According to GGA-PBEsol, the (010) surface plane of SnGeSi4 (Imm2) (18.0 Å layer with hydrogen surface passivation) has a surface formation energy with respect to the bulk and H2 molecules of 0.190 J m⁻².
According to HSEsol, the (010) surface plane of InAl2As3 (Imm2) (t_film = 12.4 Å) has a calculated min. direct gap of 1.887 eV.
According to LDA, ZnO (F-43m) has a calculated bandgap energy of 0.6 eV. Measurements on it find a band gap of 3.27 eV (zinc blende).
At the PET-OMAD-S+D3(BJ) (machine-learned potential) level, InSbSe3 (R3m) shows a bulk modulus B_0 of 49 GPa.
At the GGA-PBEsol level, an Al-on-Sn substitution in AgCuNiSn (F-43m) (1 of 8 replaced) shows an energy of substitution of -0.4 eV.
According to r²SCAN, an Al-on-Si substitution (site 2 of 2) in 4H-SiC (P63mc) (1 of 16 replaced) has a length of lattice vector a of 3.085 Å, a cell length c of 10.14 Å, a doped-site bond distance d_avg, averaged over the 4 nearest neighbours of 1.974 Å and an atomic volume change ΔΩ/Ω_0 of 1.049 %.
At the GGA-PBE level, Nb2CN (Imm2) shows an atomic volume of 11 Å^3/atom.
According to GGA-PBEsol, Ti2AgAl5 (P2) has a length of lattice vector a of 4.931 Å, a b-axis lattice constant of 5.580 Å, a cell length c of 4.938 Å and a lattice parameter β (conventional cell) of 108.3 degrees.
According to AM05, the (001) surface plane of diamond cubic Si (4.1 Å layer with hydrogen surface passivation) has a CBM depth below vacuum of 3.4 eV.
At the r²SCAN level, a neutral Cr vacancy in MgCr2O4 (I41/amd) (28-atom cell, from the pure elements) (remark: doubtful) shows a defect formation enthalpy ΔH_f of 6.8 eV.
At the GGA-PBE level, HfZr2CN2 (P3m1) shows a length of lattice vector a of 3.267 Å and a cell length c of 7.984 Å.
At the SevenNet-l3i5 (machine-learned potential) level, Ir9Ag2Cu (Pm) shows a bulk modulus B_0 of 232 GPa.